[r2SCAN] BaPdO3 (space group P63mc): frequency ω of the strongest infrared-active mode = 458 cm⁻¹, integrated molar absorption coefficient of the strongest IR band = 1570 km/mol, summed IR intensity ΣI_IR = 2799 km/mol, highest longitudinal-optic (LO) polar mode frequency = 618 cm⁻¹
[r²SCAN+U and HSE06] Na6MnO4 (space group P63mc): frequency ω of the strongest infrared-active mode = 442 cm⁻¹, integrated molar absorption coefficient of the strongest IR band = 737 km/mol, summed IR intensity ΣI_IR = 3505 km/mol, highest longitudinal-optic (LO) polar mode frequency = 562 cm⁻¹
[r²SCAN+rVV10 and r²SCAN] MgIn2Se2S2 (space group R-3m): frequency ω of the strongest infrared-active mode = 251 cm⁻¹, integrated molar absorption coefficient of the strongest IR band = 820 km/mol, summed IR intensity ΣI_IR = 1929 km/mol, highest longitudinal-optic (LO) polar mode frequency = 398 cm⁻¹
[r2SCAN] La3SbO7 (space group Cmcm): frequency ω of the strongest infrared-active mode = 240 cm⁻¹, integrated molar absorption coefficient of the strongest IR band = 1661 km/mol, summed IR intensity ΣI_IR = 9804 km/mol, highest longitudinal-optic (LO) polar mode frequency = 691 cm⁻¹
[r2SCAN] CsCu3O2 (space group P-3m1): frequency ω of the strongest infrared-active mode = 569 cm⁻¹, integrated molar absorption coefficient of the strongest IR band = 536 km/mol, summed IR intensity ΣI_IR = 721 km/mol, highest longitudinal-optic (LO) polar mode frequency = 640 cm⁻¹
[r2SCAN] InGaSiF6 (space group P3m1): frequency ω of the strongest infrared-active mode = 699 cm⁻¹, integrated molar absorption coefficient of the strongest IR band = 1589 km/mol, summed IR intensity ΣI_IR = 3299 km/mol, highest longitudinal-optic (LO) polar mode frequency = 775 cm⁻¹
[r²SCAN and HSE06] Gd2HfO5 (space group Cmcm): frequency ω of the strongest infrared-active mode = 379 cm⁻¹, integrated molar absorption coefficient of the strongest IR band = 2161 km/mol, summed IR intensity ΣI_IR = 7432 km/mol, highest longitudinal-optic (LO) polar mode frequency = 758 cm⁻¹
[r2SCAN] LiTbO2 (space group Pnma): frequency ω of the strongest infrared-active mode = 245 cm⁻¹, integrated molar absorption coefficient of the strongest IR band = 856 km/mol, summed IR intensity ΣI_IR = 2851 km/mol, highest longitudinal-optic (LO) polar mode frequency = 704 cm⁻¹
[r²SCAN+rVV10 and r²SCAN] BaGaSbS4 (space group P21/m): frequency ω of the strongest infrared-active mode = 273 cm⁻¹, integrated molar absorption coefficient of the strongest IR band = 431 km/mol, summed IR intensity ΣI_IR = 2490 km/mol, highest longitudinal-optic (LO) polar mode frequency = 419 cm⁻¹
[r²SCAN+rVV10 and r²SCAN] Sr2SeS (space group R-3m): frequency ω of the strongest infrared-active mode = 185 cm⁻¹, integrated molar absorption coefficient of the strongest IR band = 556 km/mol, summed IR intensity ΣI_IR = 1097 km/mol, highest longitudinal-optic (LO) polar mode frequency = 269 cm⁻¹
[r²SCAN+U and HSE06] SrCaFe(PO4)2 (space group P-1): frequency ω of the strongest infrared-active mode = 1093 cm⁻¹, integrated molar absorption coefficient of the strongest IR band = 952 km/mol, summed IR intensity ΣI_IR = 8209 km/mol, highest longitudinal-optic (LO) polar mode frequency = 1160 cm⁻¹
[r²SCAN+U and HSE06] MnO(SeO4) (space group C2/c): frequency ω of the strongest infrared-active mode = 517 cm⁻¹, integrated molar absorption coefficient of the strongest IR band = 4623 km/mol, summed IR intensity ΣI_IR = 10659 km/mol, highest longitudinal-optic (LO) polar mode frequency = 907 cm⁻¹
[r²SCAN+rVV10 and r²SCAN] Rb3Cd2Cl7 (space group I4/mmm): frequency ω of the strongest infrared-active mode = 264 cm⁻¹, integrated molar absorption coefficient of the strongest IR band = 482 km/mol, summed IR intensity ΣI_IR = 1526 km/mol, highest longitudinal-optic (LO) polar mode frequency = 291 cm⁻¹
[r²SCAN and HSE06] Gd2B4O9 (space group P-1): frequency ω of the strongest infrared-active mode = 936 cm⁻¹, integrated molar absorption coefficient of the strongest IR band = 1396 km/mol, summed IR intensity ΣI_IR = 14363 km/mol, highest longitudinal-optic (LO) polar mode frequency = 1430 cm⁻¹
[r2SCAN] BaMg2(PO4)2 (space group R-3): frequency ω of the strongest infrared-active mode = 963 cm⁻¹, integrated molar absorption coefficient of the strongest IR band = 3256 km/mol, summed IR intensity ΣI_IR = 8054 km/mol, highest longitudinal-optic (LO) polar mode frequency = 1172 cm⁻¹
[r²SCAN+U and HSE06] ScAlV2O6 (space group P1): frequency ω of the strongest infrared-active mode = 477 cm⁻¹, integrated molar absorption coefficient of the strongest IR band = 1726 km/mol, summed IR intensity ΣI_IR = 10143 km/mol, highest longitudinal-optic (LO) polar mode frequency = 776 cm⁻¹